According to r²SCAN+rVV10 + SOC, the Ge adatom defect in free-standing monolayer MoSe2 (2H phase) (remark: such values missed their lab check) has a transition level above valence band (0/-1) of 1.91 eV, a transition level below conduction band (0/-1) of -0.45 eV and a transition level relative to the vacuum level (0/-1) of -3.57 eV. At the DFT (r2SCAN) level, Mg at the Σ5 [001] symmetric tilt grain boundary with (310) boundary plane in fcc Rh (substituting for Rh, 1.09 solute atoms per nm²) shows a shortest Mg-Rh distance of 2.73 Å, a Bader charge of the Mg solute of 1.62 e and an expansion normal to the boundary, relative to the clean one of 0.01 Å.